Sc4Si3Ge in Cm, No. 8
functional: rSCAN
N(E) within ~0.4 eV of EF: 0.490 states/eV per atom

Sr2AgAuCu2Si4 in C222, No. 21
functional: vdW-DF3-opt2
N(E) within ~0.4 eV of EF: 0.325 states/eV per atom